Computed values

antifluorite Rb2Te (Fm-3m) / r²SCAN+rVV10 / modulus of rigidity 5.3 GPa / Young modulus 14.0 GPa / Poisson coefficient 0.33 / mass per unit volume 3.26 g/cm3 / incompressibility K 13.4 GPa / A^U 0.03 [experimental value: Rb2Te (phase not stated): density = 3.62 g/cm³ (pycnometric)]
trigonal Y2Sc4S9 (P-3c1) / r²SCAN with spin–orbit coupling / valence-band spin-splitting energy 0.00 meV / spin-splitting parameter α of the valence band 0.00 eV Å / spin-splitting energy ΔE (CB) 0.00 meV / SOC-induced spin-splitting parameter α (conduction band) 0.00 eV Å